Relaxed structures from a DFT study of these cases:
- B on Si's site with added H near the interface of Si4O5N2 on Si(001)
- B on Si's site near the interface of Si4O5N2 on Si(001)

They can include metastable forms and reference structures, such as a clean host or a free molecule. Learned potentials proposed many of the starting structures, and made any amorphous part.

A periodic cell (BH7N22O54Si153), relaxed in HSE06:
237
Lattice="11.5491 0 0 0 11.5491 0 -0.5436 -0.5228 28.8671" pbc="T T T"
O 10.923 7.279 0.16
O 3.307 11.32 0.345
O 0.4 11.355 0.328
Si 10.31 11.419 0.53
Si 9.311 3.826 0.579
O 5.156 6.03 0.615
Si 4.947 11.249 0.636
Si 2.201 3.563 0.666
Si 4.58 7.539 0.679
Si 5.184 3.288 0.834
Si 9.485 7.444 1.004
Si 2.282 7.583 1.044
Si 1.852 11.352 1.141
Si 9.583 1.787 1.852
O 5.564 8.075 1.86
Si 1.809 5.521 2.048
Si 9.569 9.575 1.976
Si 5.487 1.46 2.144
Si 5.473 5.236 2.052
Si 1.854 1.829 2.248
Si 9.395 5.51 2.23
Si 5.542 9.666 2.301
Si 1.827 9.423 2.397
Si 7.588 1.719 3.28
Si 11.383 1.857 3.449
Si 7.404 5.597 3.421
Si 11.415 5.553 3.442
Si 7.629 9.652 3.397
Si 3.66 5.562 3.527
Si 11.35 9.453 3.534
Si 3.708 1.724 3.65
Si 3.698 9.566 3.754
Si 7.502 3.65 4.75
Si 7.513 7.607 4.702
Si 7.588 -0.072 4.833
Si 11.37 7.494 4.822
Si 11.392 11.437 4.815
Si 3.711 3.687 4.933
Si 11.405 3.71 4.889
Si 3.711 7.515 4.889
Si 3.651 11.446 5.068
Si 9.419 7.529 6.136
Si 9.489 -0.107 6.198
Si 5.649 3.679 6.236
Si 9.426 3.696 6.167
Si 1.746 7.533 6.199
Si 5.664 7.557 6.185
Si 5.663 11.419 6.24
Si 1.774 3.704 6.276
Si 1.696 11.412 6.298
Si 9.435 5.625 7.537
Si 9.461 9.476 7.507
Si 1.738 1.782 7.623
Si 5.627 1.767 7.601
Si 9.459 1.791 7.576
Si 5.653 5.641 7.564
Si 1.805 5.659 7.624
Si 1.772 9.442 7.586
Si 5.623 9.47 7.565
Si 3.684 1.759 8.935
Si 7.539 1.758 8.945
Si 7.55 5.63 8.939
Si 11.373 5.624 8.915
Si 7.554 9.485 8.902
Si 11.377 9.496 8.894
Si 11.371 1.781 8.958
Si 3.753 5.808 8.996
Si 3.706 9.333 8.963
B 3.922 7.601 10.06
Si 3.701 3.738 10.238
Si 11.308 7.588 10.242
Si -0.176 -0.16 10.311
Si 7.521 -0.165 10.314
Si -0.176 3.698 10.293
Si 7.518 3.684 10.27
Si 7.5 7.578 10.266
Si 3.673 11.335 10.261
H 2.836 7.556 10.854
Si 5.448 7.639 11.444
Si 9.431 3.646 11.609
Si 1.781 3.659 11.61
Si 5.593 3.684 11.624
Si 9.417 7.609 11.633
Si 1.772 -0.165 11.665
Si 5.559 -0.164 11.654
Si 9.45 -0.152 11.676
Si 1.521 7.56 11.797
Si 9.457 5.613 12.835
Si 5.506 5.725 12.781
Si 1.75 1.76 13.043
Si 5.56 1.755 13.003
Si 9.435 1.764 13.047
Si 1.736 5.545 12.993
Si 5.58 9.474 13.034
Si 1.782 9.508 13.109
Si 9.423 9.499 13.069
Si 7.473 5.794 14.004
Si -0.249 5.441 14.256
Si 3.7 5.678 14.292
Si -0.188 1.718 14.422
Si 7.47 1.73 14.371
Si 3.673 1.812 14.423
Si -0.189 9.428 14.409
Si 3.718 9.45 14.512
Si 7.51 9.612 14.48
Si 7.307 3.877 15.256
Si -0.139 7.367 15.531
Si 7.515 7.544 15.569
Si 3.603 3.811 15.727
Si -0.199 -0.217 15.804
Si 3.725 -0.104 15.798
Si -0.281 3.614 15.829
Si 3.73 7.467 15.86
Si 7.596 -0.02 16.034
Si 9.043 3.868 16.728
Si 5.611 4.448 16.783
Si 9.466 7.077 16.767
Si 5.777 6.796 16.941
Si 1.682 6.875 16.914
Si 1.74 0.184 17.009
H 1.73 1.684 17.002
Si 1.694 4.371 17.048
Si 5.559 -0.039 17.302
N 9.274 5.427 17.41
Si 9.66 -0.036 17.469
O 8.273 2.752 17.735
O 1.385 7.834 18.219
O 5.345 10.118 18.203
O 6.025 3.945 18.324
N 5.628 1.346 18.413
N 9.744 7.635 18.401
O 9.457 10.23 18.439
O 10.217 1.113 18.534
O 1.971 3.71 18.533
O 6.288 6.976 18.495
Si 6.884 2.592 18.582
Si 9.684 6.012 18.944
Si 1.835 -0.05 19.347
Si 9.374 8.941 19.41
O 11.116 5.458 19.459
Si 4.417 9.947 19.549
N 3.548 -0.099 19.605
O 3.412 8.672 19.563
Si 1.806 8.373 19.677
Si 4.525 1.325 19.781
N 1.033 1.489 19.93
Si 7.132 7.069 19.88
Si 10.858 1.316 20.031
Si 1.909 3.042 20.014
N 7.791 8.672 20.012
N 1.183 9.99 20.036
O 7.4 2.304 20.078
N 8.476 5.933 20.126
N 3.467 2.524 20.561
O 1.35 7.105 20.669
O 10.371 9.029 20.739
O 7.548 -0.302 20.822
Si 0.434 5.71 20.811
O 5.403 9.714 20.805
O 10.611 -0.013 20.904
O 10.142 2.483 20.904
H 6.131 6.844 20.925
O 1.311 4.3 20.952
Si 7.004 9.744 21.073
Si 7.037 1.19 21.22
Si -0.099 10.188 21.169
N 5.358 1.172 21.324
Si 9.01 5.654 21.732
N 10.745 5.886 22.028
H 2.897 0.519 22.078
Si 3.871 1.613 22.064
O 8.637 4.159 22.215
Si 9.246 2.67 22.266
O 7.974 1.671 22.442
O 8.083 6.692 22.559
O 7.298 9.262 22.602
O 0.547 10.359 22.658
Si 7.216 7.813 23.322
O 5.631 7.426 23.377
O 3.954 2.038 23.636
O 10.148 2.434 23.575
H 1.25 4.742 23.726
Si 10.952 6.171 23.721
O 10.792 7.751 24.085
Si 1.008 10.884 24.151
N 0.847 5.461 24.309
O 3.23 8.083 24.349
O 2.508 -0.056 24.361
H 7.075 4.378 24.352
O 9.634 5.545 24.448
O 0.041 0.54 24.604
Si 4.71 7.51 24.704
Si 3.586 1.04 24.91
Si 10.485 1.656 24.947
N 7.822 7.752 24.923
N 0.884 9.481 25.121
N 7.112 4.955 25.179
Si 8.38 6.095 25.318
O 4.909 0.26 25.421
O 4.613 6.029 25.39
Si 10.911 8.754 25.359
Si 2.196 8.492 25.549
O 9.79 9.905 25.476
O 9.218 0.911 25.624
N 5.374 8.62 25.837
O 11.021 2.762 25.983
Si 1.343 5.539 25.962
Si 7.054 8.833 26.046
N 7.271 10.554 26.045
O 3.05 1.958 26.127
Si 5.743 5.147 26.183
O 1.807 7.065 26.214
Si 8.901 11.013 26.276
O 2.474 4.463 26.387
Si 5.921 -0.084 26.661
O 10.905 7.905 26.727
O 2.953 9.362 26.667
N 5.102 3.679 26.809
N 8.878 6.168 26.938
Si 3.407 3.291 27.015
N 0 5.242 27.003
Si 4.448 9.098 27.19
O 6.466 1.298 27.307
Si -0.399 3.603 27.351
O 6.31 6.029 27.433
Si 10.467 6.505 27.425
O 7.456 8.38 27.558
Si 6.071 2.749 27.944
N 5.09 10.539 27.89
O 9.222 11.018 27.869
Si 7.64 6.798 27.95
O 0.71 2.84 28.23
O 4.375 7.897 28.249
O 9.87 3.573 28.301
O 7.425 3.413 28.52
H 1.222 7.286 28.551
N 3.186 2.993 28.73

A periodic cell (BH7N22O54Si153, charge -1, net moment 1 μB), relaxed in HSE06:
237
Lattice="11.5491 0 0 0 11.5491 0 -0.5436 -0.5228 28.8671" pbc="T T T"
O 10.926 7.28 0.154
O 3.313 11.318 0.342
O 0.41 11.351 0.319
Si 10.319 11.415 0.531
Si 9.317 3.824 0.576
O 5.159 6.031 0.611
Si 4.953 11.25 0.64
Si 2.205 3.566 0.671
Si 4.584 7.54 0.679
Si 5.186 3.29 0.836
Si 9.491 7.444 1.006
Si 2.287 7.583 1.049
Si 1.858 11.35 1.14
Si 9.596 1.786 1.845
O 5.58 8.079 1.846
Si 9.578 9.574 1.979
Si 5.496 1.461 2.142
Si 5.479 5.238 2.053
Si 1.815 5.521 2.053
Si 1.861 1.828 2.247
Si 9.402 5.508 2.227
Si 5.551 9.666 2.303
Si 1.834 9.425 2.401
Si 7.604 1.719 3.269
Si 11.39 1.855 3.45
Si 7.412 5.595 3.42
Si 11.42 5.552 3.445
Si 7.638 9.651 3.399
Si 3.668 5.561 3.53
Si 11.358 9.451 3.538
Si 3.715 1.723 3.649
Si 3.708 9.564 3.755
Si 7.516 3.643 4.742
Si 7.523 7.604 4.703
Si 7.605 -0.065 4.826
Si 11.379 7.492 4.828
Si 11.401 11.436 4.819
Si 3.721 3.685 4.935
Si 11.414 3.708 4.892
Si 3.721 7.513 4.894
Si 3.663 11.446 5.068
Si 9.428 7.527 6.142
Si 9.499 -0.109 6.203
Si 5.668 3.672 6.226
Si 9.435 3.696 6.171
Si 1.755 7.531 6.205
Si 5.676 7.556 6.187
Si 5.682 11.426 6.228
Si 1.783 3.705 6.28
Si 1.707 11.408 6.3
Si 9.446 5.624 7.545
Si 9.474 9.475 7.516
Si 1.745 1.78 7.624
Si 5.632 1.766 7.6
Si 9.466 1.79 7.58
Si 5.667 5.628 7.551
Si 1.822 5.657 7.631
Si 1.79 9.441 7.592
Si 5.639 9.483 7.551
Si 3.689 1.758 8.94
Si 7.543 1.756 8.947
Si -0.162 5.634 8.921
Si 7.554 5.634 8.939
Si 3.741 9.317 8.944
Si -0.156 9.481 8.901
Si 7.56 9.479 8.901
Si 11.378 1.778 8.964
Si 3.785 5.822 8.981
B 3.934 7.597 10.022
Si 3.7 3.75 10.228
Si -0.169 -0.167 10.313
Si 7.523 -0.17 10.313
Si -0.169 3.701 10.293
Si 7.519 3.686 10.269
Si 7.494 7.577 10.278
Si 11.315 7.586 10.268
Si 3.672 11.32 10.251
H 2.875 7.566 10.744
Si 5.433 7.634 11.402
Si 5.555 -0.171 11.649
Si 9.433 3.648 11.607
Si 1.786 3.672 11.617
Si 5.588 3.686 11.621
Si 9.419 7.605 11.619
Si 1.777 -0.176 11.671
Si 9.452 -0.158 11.676
Si 1.452 7.56 11.863
Si 9.459 5.616 12.834
Si 5.493 5.735 12.767
Si 1.741 1.76 13.036
Si 5.554 1.753 12.996
Si 9.431 1.763 13.043
Si 1.706 5.56 12.999
Si 5.569 9.457 13.018
Si 1.758 9.495 13.116
Si 9.424 9.49 13.066
Si 7.463 5.791 13.989
Si -0.258 5.42 14.268
Si 3.686 5.674 14.278
Si -0.196 1.716 14.424
Si 7.463 1.73 14.366
Si 3.664 1.81 14.417
Si -0.195 9.435 14.415
Si 3.706 9.448 14.498
Si 7.5 9.607 14.466
Si 7.3 3.878 15.252
Si -0.145 7.363 15.517
Si 7.508 7.54 15.56
Si 3.594 3.81 15.72
Si -0.227 -0.213 15.812
Si 3.713 -0.109 15.791
Si 11.248 3.602 15.839
Si 3.722 7.465 15.847
Si 7.584 -0.026 16.026
Si 9.034 3.864 16.727
Si 5.599 4.448 16.776
Si 9.462 7.076 16.756
Si 5.768 6.795 16.93
Si 1.673 6.871 16.901
Si 1.724 0.186 16.999
H 1.728 1.687 17.01
Si 1.682 4.367 17.04
Si 5.547 -0.04 17.293
N 9.261 5.426 17.41
Si 9.644 -0.022 17.471
O 8.258 2.754 17.741
O 1.381 7.828 18.216
O 5.335 10.121 18.206
O 6.007 3.946 18.324
N 5.617 1.343 18.415
N 9.734 7.636 18.398
O 9.451 10.239 18.446
O 1.964 3.717 18.535
O 6.279 6.979 18.49
O 10.189 1.119 18.556
Si 6.867 2.595 18.579
Si 9.673 6.014 18.937
Si 1.822 -0.049 19.333
Si 9.367 8.943 19.404
O 11.103 5.457 19.459
Si 4.407 9.949 19.547
N 3.534 -0.099 19.61
O 3.403 8.673 19.57
Si 1.797 8.373 19.669
Si 4.514 1.324 19.777
N 1.022 1.492 19.931
Si 7.123 7.072 19.87
Si 10.848 1.318 20.038
Si 1.899 3.043 20.008
N 7.784 8.675 20.011
N 1.171 9.989 20.028
O 7.381 2.312 20.081
N 8.468 5.936 20.126
N 3.457 2.525 20.561
O 1.34 7.107 20.668
O 10.361 9.031 20.739
O 7.539 -0.298 20.826
Si 0.426 5.711 20.805
O 5.395 9.717 20.806
O 10.609 -0.009 20.921
O 10.135 2.486 20.916
H 6.128 6.849 20.923
O 1.303 4.302 20.954
Si 6.996 9.747 21.068
Si 7.023 1.194 21.218
Si -0.105 10.187 21.165
N 5.344 1.169 21.325
Si 9.003 5.657 21.727
N 10.738 5.885 22.027
H 2.88 0.523 22.081
Si 3.858 1.613 22.059
O 8.627 4.165 22.22
Si 9.232 2.673 22.27
O 7.958 1.676 22.444
O 8.081 6.694 22.563
O 7.291 9.265 22.6
O 0.549 10.351 22.655
Si 7.213 7.816 23.319
O 5.629 7.426 23.377
O 3.946 2.038 23.633
O 10.13 2.438 23.583
H 1.263 4.761 23.712
Si 10.949 6.172 23.716
O 10.789 7.753 24.079
Si 1.006 10.882 24.144
H 7.074 4.387 24.347
N 0.846 5.464 24.305
O 3.229 8.084 24.348
O 2.504 -0.056 24.364
O 9.636 5.547 24.453
O 0.036 0.539 24.591
Si 4.709 7.512 24.704
Si 3.583 1.041 24.908
Si 10.483 1.655 24.946
N 7.819 7.756 24.922
N 0.882 9.481 25.119
N 7.112 4.959 25.177
Si 8.379 6.1 25.317
O 4.908 0.261 25.418
O 4.613 6.031 25.391
Si 10.91 8.754 25.354
Si 2.195 8.493 25.549
O 9.788 9.905 25.472
O 9.221 0.909 25.631
N 5.372 8.623 25.836
O 11.032 2.757 25.981
Si 1.343 5.54 25.958
Si 7.052 8.835 26.046
N 7.271 10.556 26.043
O 3.05 1.96 26.126
Si 5.744 5.149 26.184
O 1.809 7.066 26.212
Si 8.902 11.01 26.279
O 2.476 4.464 26.382
Si 5.919 -0.083 26.66
O 10.906 7.903 26.72
O 2.953 9.366 26.663
N 5.103 3.681 26.807
N 8.877 6.172 26.936
Si 3.408 3.293 27.016
N -0.001 5.241 26.996
Si 4.446 9.1 27.19
O 6.464 1.3 27.301
Si -0.395 3.602 27.348
O 6.312 6.031 27.431
Si 10.467 6.504 27.422
O 7.455 8.381 27.556
Si 6.071 2.75 27.946
N 5.091 10.539 27.888
O 9.226 11.009 27.869
Si 7.643 6.801 27.954
O 0.713 2.846 28.23
O 4.369 7.893 28.24
O 9.868 3.573 28.286
O 7.428 3.411 28.516
H 1.229 7.283 28.555
N 3.189 2.996 28.728

A periodic cell (BH7N22O54Si153, charge -2), relaxed in HSE06:
237
Lattice="11.5491 0 0 0 11.5491 0 -0.5436 -0.5228 28.8671" pbc="T T T"
O 10.912 7.278 0.163
O 0.388 11.348 0.335
O 3.295 11.306 0.345
Si 10.296 11.413 0.547
Si 9.303 3.818 0.593
O 5.148 6.023 0.62
Si 2.196 3.557 0.676
Si 4.571 7.532 0.687
Si 4.935 11.242 0.653
Si 5.178 3.285 0.848
Si 9.476 7.439 1.019
Si 2.275 7.574 1.062
Si 1.842 11.342 1.153
O 5.572 8.076 1.845
Si 9.564 1.779 1.868
Si 9.555 9.568 1.997
Si 5.464 5.233 2.067
Si 1.801 5.509 2.062
Si 5.477 1.455 2.154
Si 9.382 5.503 2.243
Si 1.847 1.821 2.256
Si 5.533 9.658 2.319
Si 1.816 9.416 2.413
Si 7.569 1.709 3.312
Si 7.392 5.589 3.443
Si 7.614 9.641 3.425
Si 11.372 1.846 3.454
Si 11.404 5.544 3.456
Si 3.651 5.552 3.545
Si 11.34 9.442 3.552
Si 3.699 1.714 3.666
Si 3.689 9.552 3.772
Si 7.494 7.594 4.735
Si 7.481 3.646 4.782
Si 11.36 7.482 4.843
Si 11.38 11.432 4.827
Si 7.569 -0.086 4.868
Si 11.392 3.694 4.896
Si 3.697 7.502 4.915
Si 3.704 3.676 4.952
Si 3.643 11.435 5.085
Si 9.42 3.685 6.183
Si 1.732 7.527 6.227
Si 5.642 7.545 6.223
Si 9.409 7.521 6.158
Si 9.482 11.429 6.218
Si 1.759 3.692 6.284
Si 5.628 3.685 6.281
Si 1.684 11.397 6.31
Si 5.641 11.385 6.284
Si 9.44 9.468 7.532
Si 1.734 1.771 7.632
Si 5.618 1.753 7.623
Si 9.452 1.781 7.596
Si 1.788 5.638 7.638
Si 5.601 5.645 7.633
Si 9.424 5.612 7.554
Si 1.772 9.442 7.613
Si 5.572 9.437 7.632
Si 11.362 5.641 8.934
Si 7.531 9.452 8.926
Si 11.367 9.467 8.902
Si 3.676 1.747 8.956
Si 7.533 1.74 8.972
Si 11.37 1.774 8.975
Si 7.544 5.609 8.953
Si 3.677 5.829 9.079
Si 3.665 9.269 9.062
B 3.611 7.554 10.226
Si -0.169 -0.178 10.315
Si -0.166 3.701 10.3
Si 3.694 3.725 10.253
Si 7.503 3.671 10.29
Si 7.525 7.542 10.28
Si -0.114 7.589 10.294
Si 3.659 11.323 10.275
Si 7.51 11.357 10.329
H 5.548 9.315 10.463
Si 5.378 7.877 11.275
Si 1.964 7.551 11.478
Si 1.788 3.668 11.635
Si 9.435 3.652 11.611
Si 9.479 7.599 11.605
Si 1.775 -0.175 11.683
Si 5.549 -0.189 11.665
Si 9.452 -0.16 11.673
Si 5.583 3.727 11.657
Si 5.495 5.851 12.689
Si 9.473 5.626 12.836
Si 1.79 5.639 12.901
Si 1.75 1.757 13.044
Si 5.56 1.759 12.984
Si 9.439 1.763 13.041
Si 1.843 9.413 13.012
Si 5.598 9.488 13.094
Si 9.445 9.484 13.062
Si 7.456 5.816 13.953
Si -0.187 5.464 14.197
Si 3.73 5.679 14.252
Si -0.124 9.406 14.344
Si -0.182 1.716 14.418
Si 7.469 1.747 14.36
Si 3.682 1.824 14.417
Si 3.714 9.466 14.516
Si 7.538 9.623 14.493
Si 7.317 3.905 15.229
Si -0.119 7.368 15.508
Si 7.529 7.542 15.552
Si 3.61 3.827 15.71
Si -0.18 -0.243 15.77
Si 3.724 -0.091 15.796
Si -0.26 3.638 15.787
Si 3.738 7.468 15.834
Si 7.618 -0.004 16.026
Si 9.059 3.882 16.694
Si 9.482 7.081 16.738
Si 5.619 4.458 16.761
Si 5.782 6.804 16.915
Si 1.7 6.874 16.893
Si 1.739 0.206 16.995
H 1.698 1.704 17.025
Si 1.706 4.377 17.029
Si 5.572 -0.03 17.282
Si 9.677 -0.033 17.441
N 9.29 5.432 17.402
O 8.294 2.771 17.727
O 1.399 7.825 18.218
O 5.361 10.134 18.209
O 6.038 3.956 18.313
N 5.641 1.355 18.409
N 9.754 7.642 18.389
O 9.472 10.247 18.443
O 10.238 1.113 18.523
O 1.968 3.727 18.536
O 6.29 6.985 18.485
Si 6.9 2.606 18.559
Si 9.693 6.021 18.925
Si 1.842 -0.04 19.325
Si 9.384 8.948 19.391
O 11.117 5.466 19.465
Si 4.426 9.96 19.541
N 3.554 -0.087 19.608
O 3.421 8.684 19.57
Si 1.815 8.378 19.664
Si 4.535 1.337 19.764
N 1.043 1.498 19.936
Si 7.139 7.079 19.856
Si 10.869 1.319 20.016
Si 1.914 3.052 20.006
N 7.801 8.68 20.005
N 1.192 9.996 20.03
O 7.414 2.309 20.063
N 8.486 5.946 20.118
N 3.473 2.533 20.559
O 1.357 7.116 20.674
O 10.376 9.035 20.733
O 7.557 -0.298 20.828
Si 0.442 5.72 20.806
O 5.409 9.723 20.805
O 10.623 -0.004 20.904
O 10.153 2.484 20.901
H 6.15 6.857 20.916
O 1.319 4.311 20.96
Si 7.011 9.747 21.061
Si 7.044 1.199 21.201
Si -0.092 10.192 21.154
N 5.366 1.182 21.316
Si 9.015 5.662 21.717
Si 3.878 1.614 22.049
N 10.749 5.893 22.03
H 2.908 0.517 22.074
O 8.65 4.165 22.208
Si 9.251 2.673 22.254
O 7.975 1.681 22.432
O 8.086 6.685 22.566
O 7.299 9.258 22.596
O 0.545 10.357 22.655
Si 7.215 7.811 23.315
O 5.629 7.425 23.379
O 3.957 2.033 23.629
O 10.14 2.432 23.576
H 1.272 4.772 23.714
Si 10.947 6.17 23.72
O 10.784 7.751 24.089
Si 1.002 10.882 24.145
N 0.841 5.46 24.315
O 2.5 -0.053 24.36
H 7.074 4.38 24.352
O 3.226 8.075 24.35
O 9.634 5.544 24.457
O 0.033 0.536 24.605
Si 4.708 7.506 24.706
Si 3.583 1.041 24.904
Si 10.476 1.653 24.947
N 7.815 7.752 24.922
N 0.879 9.479 25.119
N 7.11 4.954 25.181
Si 8.377 6.097 25.32
O 4.9 0.254 25.425
O 4.612 6.023 25.389
Si 10.906 8.752 25.363
Si 2.191 8.489 25.549
O 9.784 9.902 25.485
O 9.211 0.904 25.625
N 5.367 8.616 25.841
O 11.007 2.757 25.989
Si 1.336 5.536 25.968
Si 7.047 8.83 26.048
N 7.263 10.552 26.049
O 3.046 1.964 26.119
Si 5.741 5.142 26.188
O 1.802 7.063 26.215
Si 8.893 11.009 26.287
O 2.471 4.464 26.39
Si 5.908 -0.091 26.67
O 10.903 7.901 26.73
O 2.949 9.362 26.662
N 5.098 3.676 26.813
N 8.872 6.17 26.94
Si 3.403 3.289 27.023
N -0.009 5.237 27.005
Si 4.439 9.091 27.198
O 6.451 1.293 27.309
Si -0.405 3.597 27.36
O 6.307 6.027 27.433
Si 10.46 6.503 27.432
O 7.45 8.376 27.557
N 5.08 10.529 27.897
O 9.214 11.014 27.876
Si 6.064 2.745 27.957
Si 7.637 6.796 27.96
O 0.714 2.838 28.224
O 4.353 7.878 28.239
O 9.869 3.567 28.314
O 7.427 3.406 28.509
H 1.222 7.271 28.565
N 3.183 2.987 28.731
